Calculated properties

HfRhGa [No. 62] was studied in SevenNet-l3i5 (machine-learned potential), where its E_form equals -0.80 eV/atom.
Within vdW-DF2, Cu2ZnGeSe4 [Pmn21] is found to have an E_form of -0.38 eV/atom.
InAl4N2As3 [No. 119] was studied in r2SCAN, where its E_form equals -0.55 eV/atom.
PtCo2Ni2Al5 [No. 160] was studied in LDA (remark: doubtful: it includes the strain energy of another functional's geometry), where its E_form equals -0.72 eV/atom.
Within PBEsol, Hg3STe2 [P3m1] is found to have an E_form of -0.11 eV/atom.
TaSi6CGe6 [No. 8] was studied in PET-OMAD-S (machine-learned potential), where its E_form equals 0.30 eV/atom.
Ag4IrCu3 [No. 12] was studied in vdW-DF-cx (remark: doubtful: it includes the strain energy of another functional's geometry), where its E_form equals 0.24 eV/atom.
Within HSE06, Sr4Hg3Ga [No. 25] is found to have an E_form of -0.47 eV/atom.
CdSnGeO5 [C2/c] was studied in SevenNet-l3i5 (machine-learned potential), where its E_form equals -1.52 eV/atom.
CrRuIrGa [No. 160] was studied in PBEsol, where its E_form equals -0.25 eV/atom.
Within r2SCAN+rVV10, B2S3 [No. 152] is found to have an E_form of -0.44 eV/atom. Experimentally, B2S3 (phase not stated) has a formation enthalpy of -252 kJ/mol (298 K).
Ta6AlGa [P-4m2] was studied in r2SCAN, where its E_form equals -0.14 eV/atom.